clean Si0.5Ge0.5(001)(2×1), band of the antisymmetric C-H stretch of CH3 bonded to Si (2 modes per cell) at the reacting site after the step SiH3CH3(g) → SiH2CH3* + H* (at the two atoms of one dimer (bare Si and bare Si)), simulation cell of 2.5 nm²
functional: DFT (PBEsol)
remark: the product may have lower forms
ω_harm (intensity-weighted mean): 3044 1/cm